Computed values

Formula & Space group & Method & Result \\
\hline
lead molybdenum oxide Pb$_{3}$Mo$_{2}$O$_{7}$ & #139 & r2SCAN & mass per unit volume 9.300 g/cm3; mean distance to the closest neighbouring atom 2.135 angstrom; a 3.982 angstrom; unit cell dimension c 20.84 angstrom; ⟨d$_{NN}$⟩ (Mo site, 6-fold coordination) 1.996 angstrom \\
gallium scandium nitride GaScN$_{2}$ & #187 & PBEsol & mass per unit volume 4.878 g/cm3; mean distance to the closest neighbouring atom 2.043 angstrom; a 3.538 angstrom; unit cell dimension c 4.480 angstrom; ⟨d$_{NN}$⟩ (Sc site, 3-fold coordination) 2.043 angstrom \\